Calculated properties

Formula & System & Theory & Remark & Result \\
\hline
GaAs (110) surface, otherwise clean & reaction H* + H* → H2(g) (recombinative desorption) at two top atoms that face each other across a trough (Ga-H and As-H), 1.35 nm² cell & r2SCAN+rVV10 & - & Bader charge on the reacting Ga atom in the transition state 0.78 e; Bader charge on the reacting As atom in the transition state -0.55 e \\
reaction Al(N(CH3)2)3* → Al(N(CH3)2)2* + N(CH3)2* on Al-terminated θ-CuAl2(001) precovered with 1.1 iPr-amd per nm² & 1.83 nm² cell, iPr-amd: N,N'-diisopropylacetamidinate & harmonic transition-state theory on r2SCAN+rVV10//rev-vdW-DF2 & the same calculation in rev-vdW-DF2 missed its lab check on clean surfaces' barriers; may be too fast, as any rise to the separated fragments isn't counted & base-10 logarithm of the reaction probability per incident gas molecule at 300 °C, if not blocked by the layer 0.0 \\
reaction Al(CH3)2Cl* → Al(CH3)Cl* + CH3* on Al-terminated γ-TiAl(110) precovered with 8.8 Cl per nm² & 1.37 nm² cell & rev-vdW-DF2 & this method missed its lab check on clean surfaces' barriers; the surface itself rearranges; the layer rearranges into a lower form than its reference; an adsorbed state may be short-lived; the layer has a lower arrangement that the search missed; the barrier may be far too high, as the path may not begin at the reactant's lowest pose; the saddle has no imaginary mode on a rigid slab; counts from the reactant's rearranged layer; the top may be too high, as its layer is in a higher form than the reactant's; the search may have missed a lower arrangement of the layer; may include a further rebuilding of the surface; the layer is metastable; the saddle is mainly another motion than the bond's breaking & E$_{TS}$ − E$_{IS}$, with the adsorbed reactant as initial state 1.71 eV \\
aluminum nitride (AlN) & complex of Li substituting for Al and Zn substituting for Al, charge 0, spin 3/2, about Cs symmetry, nucleus: N with 2 Al at 1.86 Å, 1 Li at 1.96 Å and 1 Zn at 2.04 Å, 3.46 Å from the atom with the most spin & DD-PBE0 on HSE06 geometries & - & ¹⁴N Fermi contact hyperfine constant 5.70 MHz; ¹⁴N dipolar HFCC A$_{dip}$ (A∥ = A$_{iso}$ + 2A_dip) 10.7 MHz; C$_{Q}$(¹⁴N) 5.50 MHz; spin density integrated over the atom's Voronoi cell 0.697 electrons \\
aluminum antimonide (AlSb) & Fe interstitial, neutral, 2 unpaired electrons & PBEsol (partly with r2SCAN force constants) + T-matrix & not checked against measurements; leaves out scattering by the defect's spin or reorientation & minimum resonant phonon-scattering frequency, sharp or broad, from the phase shifts δ(ω) 2.9 THz \\
non-crystalline In-Ga oxide of metal composition In:Ga = 2:1 & Ga atom (bonded to 5 O; 2.91 Å from the defect) at interstitial H (charge +1; as a hydroxyl; nearest metals In at 2.5 Å, In at 2.7 Å, Ga at 2.7 Å, In at 2.7 Å and In at 2.9 Å) & HSE06 on r2SCAN geometries & such values missed their lab check; a learned potential made the glass & ⁷¹Ga quadrupolar coupling constant C_Q 15.5 MHz \\
pristine palladium (111) substrate & C atom (bonded to 3 H and C) of intact adsorbed acetic acid, coverage 0.95 per nm² & r2SCAN ΔSCF on r2SCAN+rVV10 geometries & not checked against measurements; the hole is probably overscreened in this small cell; a charge-transfer final state, so the main line may lie higher & C 1s binding energy shift with respect to C bound to 3 H and another C in gaseous AcOH (adsorbate-free surface's work function added) -0.56 eV; core-hole relaxation part of the work-function-corrected ΔE$_{B}$(C 1s) w.r.t. C attached to 3 H and C in gas-phase AcOH (adsorbate-free surface's φ added) -1.59 eV \\
the gas-phase dissociative electron attachment e⁻ + RuH(iPr-amd)(CO)2 → Ru(iPr-amd)(CO)2⁻ + H & iPr-amd: N,N'-diisopropylacetamidinato & B2GP-PLYP-D3(BJ)//ωB97X-D3(BJ) & not checked against measurements & minimum energy thermochemically required for the reaction at 0 K 0.64 eV \\
OH-terminated α-cristobalite SiO$_{2}$(101) with 4.9 single Si-OH groups per nm² & band of the bend of OH bonded to Hf and Si (mixed with the Si-O stretch of O bonded to Hf and Si; 2 modes per cell) at the reacting site after the step O-HfBr3* + NH3 → O-HfBr2(NH2)* + HBr (earlier: HfBr4 binds at O-H and loses Br as HBr), 1.6 nm² cell & HSE06-D3(BJ) & not checked against measurements; the product may have lower forms & infrared intensity per cell for polarization perpendicular to the surface 560 km/mol \\
4H-silicon carbide & Ag substituting for Si, 4H polytype, charge -2, spin 1/2, on the hexagonal site of Si, about C1 symmetry, nucleus: Si with 4 C at 1.83 to 1.90 Å, 4.94 Å from the atom with the most spin & DD-PBE0 on HSE06 geometries & - & spin density integrated over the atom's Voronoi cell 0.017 electrons \\
interstitial H near the interface of nitrided SiO2 on Si(110) & 0.5 Å into the amorphous SiO2 from interface 1, bonded to 1 N at charge +1, bonded to 1 Si at charge -1 & r2SCAN & one site in one model; the H stays a proton, with its electrons on the stack's own atoms; the same calculation in HSE06 missed its lab check & disproportionation energy U_eff for 2 D^q → D^(q+1) + D^(q−1), q = 0 -0.56 eV \\
non-crystalline Ga-Zn oxide of metal composition Ga:Zn = 1:1 & Zn atom (bonded to 4 O; 2.43 Å from the defect) at interstitial H (charge -1; as a hydroxyl; nearest metals Zn at 2.4 Å, Zn at 2.4 Å, Zn at 2.6 Å, Zn at 2.7 Å and Zn at 3.2 Å) & r2SCAN & not checked against measurements; a learned potential made the glass; metals trap two of the electrons; includes a lasting rearrangement of the glass; without the cell's charged background, about 0.2 eV higher per unit of positive charge; with the core hole its sign may differ & Zn 1s binding energy shift in the initial-state approximation, relative to the Zn mean in the pristine film 0.19 eV; initial-state contribution to the Zn 1s binding energy shift, referenced to the same atom with no defect present 0.09 eV \\